First-principles data

Q: What does r2SCAN give for Nd2O2(CO3) in Cmcm?
A: The shear modulus is 51 GPa and the Young's modulus is 135 GPa.

Q: What does r2SCAN give for Na3Sc8Zr3S16 in R3m?
A: The shear modulus is 49 GPa and the Young's modulus is 120 GPa.

Task: estimate the r2SCAN result for Hf2NbWC4 in Pmmn.
Answer: shear modulus 188 GPa and Young's modulus 466 GPa

Q: What does r²SCAN+U give for Er2Ti2O7 in Fd-3m?
A: The shear modulus is 115 GPa and the Young's modulus is 291 GPa.

Task: estimate the r2SCAN result for PdHf15O32 in P1.
Answer: shear modulus 101 GPa and Young's modulus 264 GPa

Q: What does r2SCAN give for MgHfZr2N4 in I4/mmm?
A: The shear modulus is 178 GPa and the Young's modulus is 429 GPa.

Task: estimate the r2SCAN result for Th2Ni11Zn6 in R-3m.
Answer: shear modulus 57 GPa and Young's modulus 153 GPa

Q: What does r2SCAN give for TmFe2Si2 in I4/mmm?
A: The shear modulus is 71 GPa and the Young's modulus is 182 GPa.

Q: What does r²SCAN+rVV10 give for PbSc4S3 in I4/mmm?
A: The shear modulus is 56 GPa and the Young's modulus is 139 GPa.

Q: What does r²SCAN+rVV10 give for Mg2IrGa in F-43m?
A: The shear modulus is 32 GPa and the Young's modulus is 88 GPa.

Q: What does r2SCAN give for ScHf2N in R3m?
A: The shear modulus is 86 GPa and the Young's modulus is 212 GPa.

Q: What does r2SCAN give for PtSnGe in F-43m?
A: The shear modulus is 19 GPa and the Young's modulus is 55 GPa.

Q: What does r2SCAN give for Ba2Sr3O(O2)4 in P1?
A: The shear modulus is 37 GPa and the Young's modulus is 95 GPa.

Task: estimate the r²SCAN+rVV10 result for Li3Cu3P2Se8 in I-43m.
Answer: shear modulus 18 GPa and Young's modulus 48 GPa

Q: What does r2SCAN give for CaY3BiSi3O13 in P-3?
A: The shear modulus is 52 GPa and the Young's modulus is 137 GPa.

Q: What does r²SCAN+U give for CuMg11Ni12O24 in P-1?
A: The shear modulus is 108 GPa and the Young's modulus is 272 GPa.

Task: estimate the r2SCAN result for Be2Ga2Al4O11 in C2/c.
Answer: shear modulus 135 GPa and Young's modulus 338 GPa

Task: estimate the r²SCAN+rVV10 result for Cs4HfIn4SiP8 in I222.
Answer: shear modulus 17 GPa and Young's modulus 43 GPa

Q: What does r2SCAN give for Ba8Zr3Ta4O24 in I4/mmm?
A: The shear modulus is 88 GPa and the Young's modulus is 221 GPa.

Q: What does r2SCAN give for litidionite (KNaCuSi4O10)?
A: The shear modulus is 31 GPa and the Young's modulus is 76 GPa.

Task: estimate the r2SCAN result for SrCa3O4 in Pm-3m.
Answer: shear modulus 74 GPa and Young's modulus 182 GPa

Q: What does r²SCAN+rVV10 give for Cu2GaAlTe4 in I-4?
A: The shear modulus is 28 GPa and the Young's modulus is 72 GPa.

Q: What does r2SCAN give for Ir3CuAl4 in Im-3m?
A: The shear modulus is 77 GPa and the Young's modulus is 208 GPa.

Task: estimate the r2SCAN result for Ba7Ir2O13 in P1.
Answer: shear modulus 30 GPa and Young's modulus 77 GPa

Task: estimate the PBEsol result for Ni3GeN in Cmcm.
Answer: shear modulus 48 GPa and Young's modulus 133 GPa

Q: What does r²SCAN+U+rVV10 give for Cu3B2O6 in Cmmm?
A: The shear modulus is 44 GPa and the Young's modulus is 122 GPa.

Task: estimate the r²SCAN+rVV10 result for CuPt-ordered In2SbAs.
Answer: shear modulus 24 GPa and Young's modulus 63 GPa

Task: estimate the r2SCAN result for GdCuGaGe24Si32P5 in P1.
Answer: shear modulus 57 GPa and Young's modulus 138 GPa

Q: What does r2SCAN give for Zr3Ru3SiP2 in P-62m?
A: The shear modulus is 109 GPa and the Young's modulus is 280 GPa.

Task: estimate the r2SCAN result for ErNiAl in P-62m.
Answer: shear modulus 39 GPa and Young's modulus 104 GPa

Q: What does r²SCAN+rVV10 give for Li2CaS2 in P-3m1?
A: The shear modulus is 39 GPa and the Young's modulus is 93 GPa.

Q: What does r2SCAN give for Ta8N9 in P6_3/mcm?
A: The shear modulus is 208 GPa and the Young's modulus is 515 GPa.